[r2SCAN+rVV10] (101)-oriented alpha-cristobalite SiO2 with 4.9 Q3 Si-OH surface sites per nm², band of the antisymmetric C-H stretch of CH3 bonded to N (the highest in wavenumber of 3 such; one mode per cell) at the reacting site after the step O-H* + Mo(NtBu)2(NMe2)2 → O-Mo(NtBu)2(NMe2)* + HNMe2, cell covering 1.6 square nanometres (remark: not checked against measurements; the product may have lower forms): infrared intensity (per cell, field normal to the surface) = 0.4 km/mol
[rev-vdW-DF2] silicon (001) (clean, 2x1 reconstruction), band of the umbrella of GeH3 bonded to Ge (one mode per cell) at the reacting site after the step GeH4(g) → GeH3* + H* (at neighbouring atoms of two dimers in one row (bare Si and bare Ge)), cell covering 2.4 square nanometres (remark: not checked against measurements; the product may have lower forms): infrared intensity (per cell, field normal to the surface) = 120 km/mol